Calculated properties

Crystal & Case & Method & Remark & Result \\
\hline
glassy Ga2O3 & Ga atom (bonded to 4 O at 1.82 to 1.88 Å) (the 2nd highest in coupling of 3 such), defect-free quenched configuration #4 & LAK on r2SCAN geometries & such values missed their lab check; a learned potential made the glass & ⁷¹Ga quadrupolar coupling constant C_Q -12.6 MHz \\
non-crystalline InGaZnO4 formed by cooling at 3 kelvin per picosecond & Ga atom (bonded to 4 O at 1.83 to 1.88 Å) (the lower in coupling of 2 such), defect-free quenched configuration #7 & LAK on r2SCAN geometries & such values missed their lab check; a learned potential made the glass & ⁷¹Ga quadrupolar coupling constant C_Q -6.0 MHz \\
non-crystalline In–Ga–Zn oxide with [In]:[Ga]:[Zn] = 1:3:2 & Ga atom (bonded to 4 O at 1.84 to 1.90 Å), defect-free quenched configuration #1 & DFT-r2SCAN & such values missed their lab check; a learned potential made the glass & ⁷¹Ga quadrupolar coupling constant C_Q 11.7 MHz; quadrupolar asymmetry 0.54 \\
amorphous In-Ga-Zn oxide (In:Ga:Zn = 3:1:2) & Ga atom (bonded to 4 O; 1.94 Å from the defect) at an O vacancy (charge +2; the missing O was bonded to 1 In, 1 Ga and 2 Zn; nearest metals Ga at 1.9 Å, In at 2.4 Å, Zn at 2.4 Å, Zn at 2.9 Å and Zn at 3.0 Å) & LAK on r2SCAN geometries & such values missed their lab check; a learned potential made the glass; includes a lasting rearrangement of the glass & ⁷¹Ga quadrupolar coupling constant C_Q 26.6 MHz \\
non-crystalline In–Ga–Zn oxide with [In]:[Ga]:[Zn] = 2:2:1 & Ga atom (bonded to 5 O at 1.90 to 2.02 Å), defect-free quenched configuration #3 & DFT-r2SCAN & such values missed their lab check; a learned potential made the glass & ⁷¹Ga quadrupolar coupling constant C_Q 9.8 MHz; quadrupolar asymmetry 0.76 \\
amorphous In-Ga-Zn oxide (In:Ga:Zn = 1:1:4) & Ga atom (bonded to 4 O; 2.73 Å from the defect) at interstitial H (charge +1; as a hydroxyl; nearest metals Zn at 2.3 Å, Ga at 2.4 Å, Ga at 2.7 Å, Zn at 2.8 Å and Zn at 3.2 Å) & DFT-r2SCAN & such values missed their lab check; a learned potential made the glass; includes a lasting rearrangement of the glass & ⁷¹Ga quadrupolar coupling constant C_Q 32.7 MHz; quadrupolar asymmetry 0.09 \\
amorphous Ga-Zn oxide (Ga:Zn = 2:1) & Ga atom (bonded to 4 O; 3.94 Å from the defect) at interstitial H (charge -1; as a hydroxyl; nearest metals Ga at 2.5 Å, Ga at 2.5 Å, Zn at 2.6 Å, Zn at 2.7 Å and Ga at 3.1 Å) & LAK on r2SCAN geometries & such values missed their lab check; a learned potential made the glass; metals trap two of the electrons, and in HSE06 such forms are almost never as stable as charge +1; includes a lasting rearrangement of the glass; the sign means little, as η is near 1 & ⁷¹Ga quadrupolar coupling constant C_Q 20.7 MHz \\
amorphous Ga-Zn oxide (Ga:Zn = 5:1) & Ga atom (bonded to 4 O and 1 H; to 4 O without the defect; 1.72 Å from the defect) at interstitial H (charge -1; as H on metal; nearest metals Zn at 1.7 Å, Ga at 1.7 Å, Zn at 3.1 Å, Ga at 3.2 Å and Zn at 3.2 Å) & DFT-r2SCAN & such values missed their lab check; a learned potential made the glass; usually not the lowest form at this charge; includes a lasting rearrangement of the glass & ⁷¹Ga quadrupolar coupling constant C_Q -13.1 MHz; quadrupolar asymmetry 0.36 \\
non-crystalline Ga-Zn oxide of metal composition Ga:Zn = 1:1 & Ga atom (bonded to 4 O; 3.51 Å from the defect) at an O vacancy holding two H (charge 0; as two H on metals; the missing O was bonded to 2 Ga and 1 Zn; nearest metals Ga at 1.8 Å, Zn at 1.9 Å, Ga at 2.2 Å, Zn at 3.2 Å and Ga at 3.2 Å) & LAK on r2SCAN geometries & such values missed their lab check; a learned potential made the glass & ⁷¹Ga quadrupolar coupling constant C_Q -9.8 MHz \\
non-crystalline In–Ga–Zn oxide with [In]:[Ga]:[Zn] = 1:3:6 & Ga atom (bonded to 4 O; 3.88 Å from the defect) at interstitial H (charge -1; as a hydroxyl; nearest metals Ga at 2.3 Å, Zn at 2.4 Å, Zn at 2.7 Å, Zn at 2.8 Å and In at 3.0 Å) & HSE06 on r2SCAN geometries & such values missed their lab check; a learned potential made the glass; metals trap two of the electrons, and in HSE06 such forms are almost never as stable as charge +1 & ⁷¹Ga quadrupolar coupling constant C_Q 25.7 MHz \\
non-crystalline In–Ga–Zn oxide with [In]:[Ga]:[Zn] = 4:2:3 & Ga atom (bonded to 4 O at 1.81 to 1.91 Å), defect-free quenched configuration #4 & r2SCAN with semicore states & such values missed their lab check; a learned potential made the glass & ⁷¹Ga quadrupolar coupling constant C_Q 19.8 MHz \\
amorphous Ga-Zn oxide (Ga:Zn = 1:5) & Ga atom (bonded to 4 O; 3.98 Å from the defect) at an O vacancy holding one H (charge -1; as H on metal; the missing O was bonded to 1 Ga and 3 Zn; nearest metals Zn at 1.4 Å, Zn at 1.9 Å, Zn at 2.0 Å, Ga at 2.3 Å and Zn at 3.3 Å) & LAK on r2SCAN geometries & such values missed their lab check; a learned potential made the glass; it may ionize in a larger cell; metals trap two of the electrons, and in HSE06 such forms are almost never as stable as charge +1; the sign means little, as η is near 1 & ⁷¹Ga quadrupolar coupling constant C_Q 18.4 MHz \\